First-principles data

When a neutral Ge-on-Cu antisite defect (Ge(Cu)) (site 2 of 2) in La2Cu3Ge (No. 69) (36-site supercell, all Δμ = 0 relative to the elemental phases) is calculated with vdW-DF3-opt2 (remark: doubtful: it includes the strain energy of another functional's geometry), the defect formation enthalpy ΔHf is -1.2 eV.
When the (101) surface of Ru4CuAl5 (P4/mmm) (11.8 Å film) is calculated with HSE, the work function Φ is 3.7 eV.
When the Y3FeAg(010) surface (No. 11) (7.6 Å thick film) is calculated with GGA-PBEsol, the work function Φ is 3.0 eV.
We ran GGA-PBEsol on a neutral Y vacancy defect (Vac(Y)) (site 1 of 2) in Y3Ag2Si4 (No. 12) (27 atoms per supercell) and found that its density of states within about 0.4 eV of the Fermi energy is 0.377 states/eV per atom.
When a neutral K vacancy (16-fold site) in K7TaAs4 (Pmn21) (24-atom cell, from the pure elements) is calculated with BEEF-vdW (remark: doubtful: it includes the strain energy of another functional's geometry), the defect formation enthalpy ΔHf is 0.7 eV.
When the Sn4S5(001) surface (No. 87) (5.5 Å thick film) is calculated with HSE (remark: doubtful: it includes the strain energy of another functional's geometry), the specific surface energy is 0.1 J/m^2.
When a neutral Cd vacancy defect (Vac(Cd)) (site 2 of 3) in Cd3Zn4O7 (No. 160) (42 atoms per supercell) is calculated with HSEsol (remark: doubtful), the net spin magnetisation per cell is 2 μ_B.
We ran r²SCAN on a Ca substitutional on Nb (Ca(Nb)) (4-fold site) in Ba2Nb5O9 (No. 123) (1 out of 10) and found that its density of states within about 0.4 eV of the Fermi energy is 0.247 states/eV per atom.
We ran HISS on the Cs2NiCl5(100) surface (No. 107) (14.4 Å thick film) and found that its ionization potential (IP) is 7.9 eV.
When the CdSn4Te5(100) surface (No. 87) (9.8 Å thick film) is calculated with r²SCAN (remark: doubtful: it includes the strain energy of another functional's geometry), the specific surface energy is 0.2 J/m^2.
When Mg4Ag6InHg (No. 10) is calculated with rev-vdW-DF2 (remark: doubtful: it includes the strain energy of another functional's geometry), the ΔEf is -0.2 eV per atom.
We ran GGA-PBEsol on a Ni substitutional on Cu (Ni(Cu)) in Sr2Pt4CuAl3 (No. 115) (1 out of 4) and found that its energy of substitution is 0.3 eV.
We ran HSE on ThZn4 (No. 139) and found that its density of states within about 0.4 eV of the Fermi energy is 0.425 states/eV per atom.
We ran GGA-PBEsol on the ordered GaP0.4As0.2Sb0.4(010) surface (No. 44) (8.1 Å thick film) and found that its ionization potential (IP) is 4.6 eV.
When ordered PbCd3S1.5Se2.5 (No. 8) is calculated with GGA-PBEsol, the unit-cell edge length a is 28.98 Å, the unit cell dimension b is 4.311 Å and the lattice parameter c is 7.624 Å.
We ran GGA-PBEsol on RbWCl6 (No. 166) (remark: doubtful: a missing or small moment may come from starting with too little spin, or none) and found that its density of states within about 0.4 eV of the Fermi energy is 0.865 states/eV per atom.